Calculated properties

* a-In0.1429Ga0.1429Zn0.1429O0.5714, Ni_{i}, averaged over sites: HSE06 (remark: this method failed its lab check; a learned potential made the glass) (+3/+2) triple donor level above the valence band 0.65 eV, (+3/+2) triple donor level below the conduction band 2.04 eV